1. InP:Se (F-43m, [Se] = 1.2×10²¹ cm⁻³, 6.25% of the P sublattice), periodic array of neutral dopants, at the undoped r2SCAN+rVV10 lattice: r²SCAN (remark: not checked against measurements) spin-orbit-induced change in the band-filling energy EF − Ec of the undoped host at equivalent rigid-band electron doping -0.002 eV
2. β-Ga2O3 (C2/m) with Ge on 4.17% of the Ga sites (1.6×10²¹ cm⁻³), periodic array of neutral dopants, site beside 4 O, at the undoped r2SCAN lattice, site symmetry m: r²SCAN (remark: not checked against measurements; another form is close in energy, and other methods may prefer it) spin-orbit-induced change in the band-filling energy EF − Ec of the undoped host at equivalent rigid-band electron doping 0.000 eV
3. β-Ga2O3 (C2/m) containing Ta_Ga defects at 9.5×10²⁰ cm⁻³ (2.5% of all Ga sites), periodic array of neutral dopants, site beside 6 O, at the undoped r2SCAN lattice: r²SCAN (remark: not checked against measurements) spin-orbit-induced change in the band-filling energy EF − Ec of the undoped host at equivalent rigid-band electron doping 0.000 eV
4. 2H-MoSe2 (P63/mmc) with As on 6.25% of the Se sites (2.0×10²¹ cm⁻³), bulk layered crystal, periodic array of neutral dopants, at the undoped r2SCAN+rVV10 lattice: r2SCAN on r2SCAN+rVV10 geometries (remark: not checked against measurements) Δ(EV − EF) due to SOC for the undoped host with rigid bands at the same hole concentration p -0.015 eV
5. heavily doped InAs (F-43m) with 3.12% substitution of In by Zn ([Zn] = 5.6×10²⁰ cm⁻³), periodic array of neutral dopants, at the undoped r2SCAN+rVV10 lattice: r²SCAN (remark: not checked against measurements) Δ(EV − EF) due to SOC for the undoped host with rigid bands at the same hole concentration p 0.095 eV
6. 1.5×10²¹ cm⁻³ Sb-doped Si3Ge (P-4m2 host, Si-site dopant fraction 4.17%), ordered alloy, periodic array of neutral dopants, site beside 2 Si and 2 Ge, at the undoped r2SCAN lattice, site symmetry mm2: r²SCAN (remark: not checked against measurements; another form is close in energy, and other methods may prefer it) spin-orbit-induced change in the band-filling energy EF − Ec of the undoped host at equivalent rigid-band electron doping 0.000 eV
7. 3C-SiC:Te (F-43m, 0.926% of Si sites, [Te] = 4.5×10²⁰ cm⁻³), periodic array of neutral dopants, at the undoped r2SCAN lattice: r²SCAN (remark: not checked against measurements) spin-orbit-induced change in the band-filling energy EF − Ec of the undoped host at equivalent rigid-band electron doping 0.000 eV
8. heavily doped InAs (F-43m) with 3.12% substitution of As by C ([C] = 5.6×10²⁰ cm⁻³), periodic array of neutral dopants, at the undoped r2SCAN+rVV10 lattice: r²SCAN (remark: not checked against measurements) Δ(EV − EF) due to SOC for the undoped host with rigid bands at the same hole concentration p 0.095 eV
9. Fd-3m Si_(1−x)Al_x with x = 0.463% (2.3×10²⁰ substitutional Al atoms per cm³), periodic array of neutral dopants, at the undoped r2SCAN lattice: r²SCAN (remark: not checked against measurements) Δ(EV − EF) due to SOC for the undoped host with rigid bands at the same hole concentration p 0.015 eV
10. heavily doped GaAs (F-43m) with 3.7% substitution of As by C ([C] = 8.1×10²⁰ cm⁻³), periodic array of neutral dopants, at the undoped r2SCAN lattice: r²SCAN (remark: not checked against measurements) Δ(EV − EF) due to SOC for the undoped host with rigid bands at the same hole concentration p 0.097 eV
11. 4H-SiC (P63mc) with Bi on 2.78% of the C sites (1.3×10²¹ cm⁻³), periodic array of neutral dopants, site beside 4 Si (hexagonal), at the undoped r2SCAN lattice, site symmetry 3m: r²SCAN (remark: not checked against measurements; another form is close in energy, and other methods may prefer it) spin-orbit-induced change in the band-filling energy EF − Ec of the undoped host at equivalent rigid-band electron doping 0.000 eV
12. hexagonal GaN (P63mc) with Be substituting for 2.78% of the Ga atoms (1.2×10²¹ cm⁻³), periodic array of neutral dopants, at the undoped r2SCAN lattice: r²SCAN (remark: not checked against measurements) Δ(EV − EF) due to SOC for the undoped host with rigid bands at the same hole concentration p 0.002 eV